First-principles data

Within r²SCAN, nickel gallium vanadium selenide (NiGaV₃Se₈) (R3m, rhombohedral) is found to have an elastic tensor component C11 of 116 GPa, an elastic tensor component C12 of 37.6 GPa, an elastic tensor component C13 of 29.7 GPa, an elastic tensor component C33 of 109 GPa, an elastic tensor component C44 of 27.0 GPa and an elastic tensor component C14 of 5.9 GPa.
Y3Ni7Al2 (R-3m) was studied in r²SCAN, where its elastic tensor component C11 equals 217 GPa, its elastic tensor component C12 equals 83.4 GPa, its elastic tensor component C13 equals 86.3 GPa, its elastic tensor component C33 equals 237 GPa, its elastic tensor component C44 equals 57.0 GPa and its elastic tensor component C14 equals 12.1 GPa.
Within r²SCAN, Mg2Pd3Sn (P-3m1) is found to have an elastic tensor component C11 of 190 GPa, an elastic tensor component C12 of 87.4 GPa, an elastic tensor component C13 of 76.0 GPa, an elastic tensor component C33 of 212 GPa, an elastic tensor component C44 of 33.5 GPa and an elastic tensor component C14 of -22.8 GPa.
Nb5Mo4Fe (P4/mmm) was studied in r²SCAN, where its elastic tensor component C11 equals 363 GPa, its elastic tensor component C12 equals 132 GPa, its elastic tensor component C13 equals 133 GPa, its elastic tensor component C33 equals 366 GPa, its elastic tensor component C44 equals 49.9 GPa and its elastic tensor component C66 equals 55.6 GPa.
calcium lanthanum platinum germanide (CaLaPtGe₂) (C2/m, monoclinic) was studied in r²SCAN, where its elastic tensor component C46 equals 1.8 GPa.
Within r²SCAN, the Pd-Zn compound Pd₈Zn (I4/mmm, tetragonal) is found to have an elastic tensor component C11 of 262 GPa, an elastic tensor component C12 of 114 GPa, an elastic tensor component C13 of 165 GPa, an elastic tensor component C33 of 215 GPa, an elastic tensor component C44 of 77.8 GPa and an elastic tensor component C66 of 27.1 GPa.
In4Bi (C2/m) was studied in r²SCAN+rVV10, where its elastic tensor component C11 equals 59.5 GPa, its elastic tensor component C12 equals 42.9 GPa, its elastic tensor component C13 equals 39.8 GPa, its elastic tensor component C22 equals 44.8 GPa, its elastic tensor component C23 equals 38.8 GPa and its elastic tensor component C33 equals 42.3 GPa.
Within r²SCAN, Fe2CuGe2 (Pmma) is found to have an elastic tensor component C44 of 64.8 GPa, an elastic tensor component C55 of 49.1 GPa and an elastic tensor component C66 of 66.2 GPa.